According to transition-state theory on HSE06-D3(BJ)//r2SCAN+rVV10, RuO4 adsorbed on a full inhibitor layer of hexafluoroacetylacetone (enol) (bound by Hhfac + NH2* → C5HO2F6* + NH3; 1.7 per nm²), less one molecule per cell, on amorphous Si3N4 with 4.3 NH2 and 4.3 NH per nm² (1.16 nm² cell) (remark: not checked against measurements; one patch of a glass that a learned potential made; the slab has a lower form; with estimated vibrations) has a Arrhenius activation energy of molecular desorption (250 °C) of 0.54 eV, a log10 of the rate constant of molecular desorption in s⁻¹ (150 °C) of 8.9, a log10 of the rate constant of molecular desorption in s⁻¹ (250 °C) of 10.2 and a log10 of the rate constant of molecular desorption in s⁻¹ (350 °C) of 11.0.
According to transition-state theory on HSE06-D3(BJ)//r2SCAN+rVV10, tricarbonyl(trimethylenemethane)ruthenium adsorbed on a full inhibitor layer of butyl(dimethylamino)dimethylsilane (bound by SiMe2(nBu)(NMe2) + H* → SiC6H15* + C2H7N; 2.1 per nm²), less one molecule per cell, on OH-terminated amorphous SiO₂ (4.1 OH nm⁻²) (in-plane cell area 1.45 nm²) (remark: not checked against measurements; one patch of a glass that a learned potential made; the slab has a lower form; with estimated vibrations) has a Arrhenius activation energy of molecular desorption (250 °C) of 0.61 eV, a log10 of the rate constant of molecular desorption in s⁻¹ (150 °C) of 10.2, a log10 of the rate constant of molecular desorption in s⁻¹ (250 °C) of 11.6 and a log10 of the rate constant of molecular desorption in s⁻¹ (350 °C) of 12.6.
According to transition-state theory on rev-vdW-DF2//r2SCAN+rVV10, tetrakis(dimethylamido)hafnium adsorbed on bare amorphous HfO₂ surface (in-plane cell area 1.19 nm²) (remark: this method missed its lab check on desorption; one patch of a glass that a learned potential made; the adsorbed molecule has a nearly broken bond) has a Arrhenius activation energy of molecular desorption (250 °C) of 3.13 eV, a log10 of the rate constant of molecular desorption in s⁻¹ (150 °C) of -14.1, a log10 of the rate constant of molecular desorption in s⁻¹ (250 °C) of -6.9, a log10 of the rate constant of molecular desorption in s⁻¹ (350 °C) of -2.1 and a log10 of the rate constant of molecular desorption in s⁻¹ (450 °C) of 1.4.
At the transition-state theory on rev-vdW-DF2//r2SCAN+rVV10 level, Mo(CO)6 adsorbed on a full inhibitor layer of CF3COOH (bound by CF3COOH → C2OF3* + O* + ½ H2; 3.4 per nm²), less one molecule per cell, on bare W(110) (1.48 nm² cell) (remark: not checked against measurements; the adsorbed precursor has a lower state, perhaps behind a barrier; with estimated vibrations) shows a Arrhenius activation energy of molecular desorption (250 °C) of 1.06 eV, a log10 of the rate constant of molecular desorption in s⁻¹ (150 °C) of 6.9, a log10 of the rate constant of molecular desorption in s⁻¹ (250 °C) of 9.3 and a log10 of the rate constant of molecular desorption in s⁻¹ (350 °C) of 10.9.
At the transition-state theory on rev-vdW-DF2//r2SCAN+rVV10 level, iodoethane adsorbed on bare Ru(0001) (1.01 nm² cell) (remark: this method missed its lab check on desorption) shows a Arrhenius activation energy of molecular desorption (250 °C) of 1.33 eV, a log10 of the rate constant of molecular desorption in s⁻¹ (150 °C) of 0.5, a log10 of the rate constant of molecular desorption in s⁻¹ (250 °C) of 3.5, a log10 of the rate constant of molecular desorption in s⁻¹ (350 °C) of 5.5 and a log10 of the rate constant of molecular desorption in s⁻¹ (450 °C) of 7.0.
According to transition-state theory on rev-vdW-DF2//r2SCAN+rVV10, WF6 adsorbed on a full inhibitor layer of bis(dimethylamino)dimethylsilane (bound by SiMe2(NMe2)2 + H* → SiC4H12N* + C2H7N; 1.8 per nm²), less one molecule per cell, on OH-terminated amorphous Al₂O₃ (7.2 OH nm⁻²) (in-plane cell area 1.11 nm²) (remark: not checked against measurements; one patch of a glass that a learned potential made; the slab has a lower form; with estimated vibrations) has a Arrhenius activation energy of molecular desorption (400 °C) of 0.71 eV, a log10 of the rate constant of molecular desorption in s⁻¹ (250 °C) of 10.8 and a log10 of the rate constant of molecular desorption in s⁻¹ (400 °C) of 12.3.
According to transition-state theory on rev-vdW-DF2//r2SCAN+rVV10, bis(ethylcyclopentadienyl)ruthenium adsorbed on a full inhibitor layer of pyrrole (bound by pyrrole → C4H4N* + ½ H2; 4.0 per nm²), less one molecule per cell, on Cu (111), bare (in-plane cell area 1.48 nm²) (remark: not checked against measurements; with estimated vibrations) has a Arrhenius activation energy of molecular desorption (250 °C) of 0.84 eV, a log10 of the rate constant of molecular desorption in s⁻¹ (150 °C) of 8.2, a log10 of the rate constant of molecular desorption in s⁻¹ (250 °C) of 10.1 and a log10 of the rate constant of molecular desorption in s⁻¹ (350 °C) of 11.4.
According to transition-state theory on rev-vdW-DF2//r2SCAN+rVV10, tricarbonyl(trimethylenemethane)ruthenium adsorbed on a full inhibitor layer of trimethoxy(propyl)silane (bound by Si(nPr)(OMe)3 → SiC5H13O2* + CH2O* + ½ H2; 2.0 per nm²) on Mo (110), bare (in-plane cell area 1.54 nm²) (remark: not checked against measurements; with estimated vibrations) has a Arrhenius activation energy of molecular desorption (250 °C) of 0.47 eV, a log10 of the rate constant of molecular desorption in s⁻¹ (150 °C) of 11.9 and a log10 of the rate constant of molecular desorption in s⁻¹ (250 °C) of 13.0.
At the transition-state theory on r2SCAN+rVV10 level, dicarbonyl(methylcyclopentadienyl)(nitrosyl)molybdenum adsorbed on a full inhibitor layer of bis(dimethylamino)dimethylsilane (bound by SiMe2(NMe2)2 → SiC4H12N* + C2H6N*; 1.1 per nm²), less one molecule per cell, on bare TiN(100) (1.78 nm² cell) (remark: not checked against measurements; its electronic state is in doubt; with estimated vibrations) shows a Arrhenius activation energy of molecular desorption (250 °C) of 3.10 eV, a log10 of the prefactor of molecular desorption in s⁻¹ (250 °C) of 20.5, a log10 of the rate constant of molecular desorption in s⁻¹ (150 °C) of -16.4, a log10 of the rate constant of molecular desorption in s⁻¹ (250 °C) of -9.3 and a log10 of the rate constant of molecular desorption in s⁻¹ (350 °C) of -4.6.